Simulation summary

formula & system & theory & remark & result \\
\hline
Ti in place of one Si atom in the top plane of the Mo/Si-terminated tetragonal MoSi2(110) surface & - & rev-vdW-DF2 & this method missed its lab check on pure metals & substitution energy of Ti for Si relative to bulk Ti and bulk Si -0.41 eV; ΔE$_{seg}$ (this site minus the equivalent site at 4.5 Å depth) -1.21 eV \\
GaAs (F-43m) with Se replacing 3.12% of the As atoms (6.9×10²⁰ cm⁻³) & neutral dopants in a periodic supercell, undoped r2SCAN lattice parameters, without SOC & TASK on r2SCAN geometries & not checked against measurements & ratio of doped to pristine band group velocity at the Fermi level, with supercell folding corrected for 0.97; Fermi-surface spectral weight of the unfolded band 87 %; Se character of the band at the Fermi surface 3.7 %; projected weight of the undoped band on the atom to be replaced, at the Fermi surface 1.2 % \\
gaseous ReO2Me & name: methyldioxorhenium & ωB97M-V//ωB97X-D3(BJ) & - & Re 5d weight in the excess-electron MO of the relaxed anion 65 %; Re 6s weight in the excess-electron MO of the relaxed anion 29 %; O 2p weight in the excess-electron MO of the relaxed anion 4 %; RMS orbital radius of the additional electron in the relaxed negative ion 1.5 Å \\
a-InGaZnO$_{4}$ (cooling rate 270 K/ps) & O atom (bonded to 2 In and 1 Ga; 3.67 Å from the defect) at an O vacancy (charge +2; the missing O was bonded to 1 In and 3 Zn; nearest metals Zn at 1.9 Å, Zn at 2.1 Å, In at 2.6 Å, Zn at 2.9 Å and Ga at 3.3 Å) & r2SCAN & such values missed their lab check; a learned potential made the glass; includes a lasting rearrangement of the glass & C_Q (e²qQ/h) of ¹⁷O 4.39 MHz; EFG tensor asymmetry 0.70 \\
tetragonal rutile tin(IV) oxide & (Al$_{\mathrm{Sn}}$–V$_{\mathrm{O}}$) defect complex, ground-state configuration in each charge state & DD-r2SCAN & its two charges lie on unlike sites or axes; not checked against measurements & transition level ε(2+/1+) measured from the VBM 0.68 eV; dε(+2/+1)/dP, referenced to the VBM -10 meV/GPa; pressure coefficient of the (+2/+1) transition level relative to the conduction band, as depth below the CBM 63 meV/GPa \\
water attack on the SiN_x model cluster Si(NH$_{2}$)$_{2}$F-NHSiH$_{3}$ in the aqueous phase with rupture of the Si–N bond & associative reaction in pure water with 3 more waters included explicitly & LC-ωPBE-D3(BJ)/SMD//B3LYP-D4 & this method missed its lab check; in ωB97M-V/SMD it lies below a neighboring minimum, so is no barrier from that side & ΔG‡ of TS4 (H transfer) measured from the separated reactants at 25 °C 17.6 kJ/mol \\
amorphous In-Ga-Zn oxide (In:Ga:Zn = 2:1:1) & O atom (bonded to 2 In and 1 Ga; 3.41 Å from the defect) at interstitial H (charge +1; as a hydroxyl; nearest metals Zn at 2.3 Å, In at 2.6 Å, In at 2.7 Å, In at 2.9 Å and In at 2.9 Å) & HSE06 on r2SCAN geometries & such values missed their lab check; a learned potential made the glass & C_Q (e²qQ/h) of ¹⁷O 5.37 MHz \\
Mo(OH)$_{5}$(H$_{2}$O)⁻ (aq) & distorted octahedral, triplet & B3LYP-D4/C-PCM with no outer waters & - & highest vibrational wavenumber in the harmonic approximation 3826 cm-1 \\